TiTa2IrCo8 (space group Cm) (+1% biaxial strain in the (001) plane) was studied in PET-OMat-S (machine-learned potential), where its total energy per atom referenced to zero strain equals 3.417 meV per atom and its direction-averaged in-plane stress σip (positive for tension) equals 4.367 GPa.

CeRbOSe (space group Pmm2) (biaxially strained by +3.6% in the (001) plane) was studied in SevenNet-l3i5 (machine-learned potential), where its total energy per atom referenced to zero strain equals 14.27 meV per atom and its direction-averaged in-plane stress σip (positive for tension) equals 1.868 GPa.

Within GGA-PBE, a 2D form of Bi₂Te₂Se (+2.4% in-plane biaxial strain) is found to have a total energy per atom referenced to zero strain of 7.584 meV per atom and a mean normal membrane stress (tension positive) of 1.615 N/m.

Hg5S3SeTe (space group R3m) (-1.5% biaxial strain in the (0001) plane) was studied in PBE+D3, where its total energy per atom referenced to zero strain equals 3.003 meV per atom and its direction-averaged in-plane stress σip (positive for tension) equals -1.115 GPa.